Calculated properties

[r2SCAN meta-GGA] BiScO3 (space group C2/c): shear elastic modulus = 62 GPa, E-modulus = 153 GPa
[r2SCAN meta-GGA] Sc₂O (space group Fd3̄m, No. 227): shear elastic modulus = 40 GPa, E-modulus = 106 GPa